Computed values

Within r²SCAN, SrCuFeCoF8 (space group No. 35) (remark: doubtful: it includes the strain energy of another functional's geometry) is found to have an energy of mixing from SrCuCo2F8 and SrCuFe2F8 in the Cmmm structure of -1.593 meV/atom.